[HISS+SOC] AuTlBr₄ (gold thallium bromide) (space group C2/m), ultrathin sheet, 1-layer: calculated band-gap energy = 2.17 eV
[r2SCAN] BaIrRhCu (space group R3m), (11-20) surface, 8.7 Å film: calculated band-gap energy = 0.00 eV
[HSE06] GaAlNAs (space group Pmn21), (100) surface, 3.5 Å film: calculated band-gap energy = 2.80 eV
[PBEsol] La5AuSn2 (space group Pbam), (100) surface, 12.1 Å film: calculated band-gap energy = 0.00 eV
[PBEsol] UBN(100) slab (space group Cmcm), slab thickness = 3.5 Å: calculated band-gap energy = 0.00 eV
[HSE06] lanthanum orthoantimonate (LaSbO₄) (space group C2/c), (001) facet, slab thickness = 4.1 Å: calculated band-gap energy = 3.75 eV
[PBEsol] V2Ga3 (space group P-1): calculated band-gap energy = 0.00 eV
[PBEsol] YIn₂GaAl₃N₇ (space group Cm): calculated band-gap energy = 1.35 eV
[r2SCAN] intermetallic PdZn₅(101̄0) slab (space group P6̄2m), slab thickness = 12.2 Å: calculated band-gap energy = 0.00 eV
[r2SCAN] intermetallic Pt₅Cu₇(010) slab (space group C2/m), slab thickness = 12.1 Å: calculated band-gap energy = 0.00 eV
[HISS] intermetallic RuCo₂Ni₂Al₅ (space group Cm): calculated band-gap energy = 0.00 eV
[r2SCAN] TaIr (space group P4/mmm), (110) surface, 8.1 Å film: calculated band-gap energy = 0.00 eV
[HSE06] ScPtAl (space group Pnma), (001) surface, 7.5 Å film: calculated band-gap energy = 0.00 eV
[HSE06] intermetallic Ga₆Sn(101) slab (space group P4/nbm), slab thickness = 4.7 Å: calculated band-gap energy = 0.00 eV
[HSE06] CaZnPH (space group R-3m), (11-20) surface, 6.0 Å film: calculated band-gap energy = 1.74 eV
[HSE12s] Mo3S3SeTe2 (space group Cm), sheet, 2 layers: calculated band-gap energy = 0.87 eV